Simulation summary

r²SCAN run on Sb2OS2, sheet, +1.2% uniaxial strain in its plane, at right angles to a shortest lattice vector finished: valence band maximum below the vacuum level = 5.61 eV
revPBE run on MoS2, sheet finished: valence band maximum below the vacuum level = 5.82 eV
LDA run on Bi2Sb4Se6Te3, sheet finished: valence band maximum below the vacuum level = 5.79 eV
GGA-PBE run on cadmium iodide (CdI2), ultrathin sheet finished: valence band maximum below the vacuum level = 6.41 eV
GGA-PBEsol run on ordered WS0.5Se1.5, ultrathin sheet (remark: doubtful) finished: valence band maximum below the vacuum level = 5.11 eV
r²SCAN run on InGaSe2, sheet, +1.5% biaxial strain in its plane (remark: doubtful) finished: valence band maximum below the vacuum level = 6.00 eV
GGA-PBEsol run on germanium telluride (GeTe), ultrathin sheet finished: valence band maximum below the vacuum level = 4.09 eV
GGA-PBEsol run on Sb4S3SeTe2, ultrathin sheet, in-plane uniaxial ε = -2.4%, ⊥ shortest lattice translation (remark: doubtful) finished: valence band maximum below the vacuum level = 5.20 eV
HSEsol run on molybdenum diselenide (MoSe2), ultrathin sheet finished: valence band maximum below the vacuum level = 5.82 eV
LDA run on ordered WSe0.5S1.5, ultrathin sheet (remark: doubtful) finished: valence band maximum below the vacuum level = 5.57 eV
BLYP run on As2SeTe2, ultrathin sheet finished: valence band maximum below the vacuum level = 4.63 eV
SCAN run on Ga4Te2SeS, ultrathin sheet, both in-plane lattice constants changed by -2.4% (remark: doubtful) finished: valence band maximum below the vacuum level = 5.26 eV
r²SCAN run on WSeTe, ultrathin sheet (remark: doubtful) finished: valence band maximum below the vacuum level = 5.51 eV
LAK run on BiSb5Se9, ultrathin sheet, +2.4% in-plane uniaxial strain perpendicular to the shortest lattice vector, other dimensions fixed finished: valence band maximum below the vacuum level = 5.57 eV
HSE06 run on ordered W0.5Mo0.5Te2, ultrathin sheet finished: valence band maximum below the vacuum level = 5.11 eV
HSE06@PBE run on SnBiSbTe4, sheet finished: valence band maximum below the vacuum level = 5.15 eV
HSE06 run on platinum ditelluride (PtTe2), ultrathin sheet finished: valence band maximum below the vacuum level = 5.15 eV
LDA run on tin monoselenide (SnSe), ultrathin sheet finished: valence band maximum below the vacuum level = 4.25 eV
GGA-PBEsol run on Ge4P2BrCl, sheet, +6% uniaxial strain in its plane, at right angles to a shortest lattice vector, other dimensions held (remark: doubtful) finished: valence band maximum below the vacuum level = 5.40 eV
GGA-PBEsol run on GeBi2Te4, ultrathin sheet (remark: doubtful) finished: valence band maximum below the vacuum level = 5.21 eV
r²SCAN run on CdSn3O4, sheet, on the lattice of MgSn3O4 (remark: doubtful) finished: valence band maximum below the vacuum level = 5.67 eV
HSEsol run on tin monoxide (SnO), ultrathin sheet, uniaxial Δa/a0 = +1.2%, with a the shortest lattice vector finished: valence band maximum below the vacuum level = 6.07 eV
HSEsol run on ordered In0.5Ga0.5S, ultrathin sheet finished: valence band maximum below the vacuum level = 6.92 eV
LDA run on Ge2SSe, sheet finished: valence band maximum below the vacuum level = 4.62 eV
SCAN run on SnPtSe4, sheet finished: valence band maximum below the vacuum level = 5.71 eV
GGA-PBEsol run on H2ZnO2, sheet, +2% biaxial strain in its plane finished: valence band maximum below the vacuum level = 3.93 eV
LDA run on MoSeTe, ultrathin sheet (remark: doubtful) finished: valence band maximum below the vacuum level = 5.77 eV
GGA-PBE run on GaTeCl, ultrathin sheet finished: valence band maximum below the vacuum level = 6.62 eV
LDA run on PbSnO2, sheet, +2% uniaxial strain in its plane, at right angles to a shortest lattice vector finished: valence band maximum below the vacuum level = 5.06 eV
r²SCAN run on germanium monoxide (GeO), ultrathin sheet finished: valence band maximum below the vacuum level = 5.91 eV
optB88-vdW run on ordered MoSe0.5Te1.5, ultrathin sheet (remark: doubtful) finished: valence band maximum below the vacuum level = 5.05 eV
vdW-DF-cx run on Ba2SnGeSe4, ultrathin sheet, in the Ba2SnGeS4 lattice (remark: doubtful) finished: valence band maximum below the vacuum level = 2.53 eV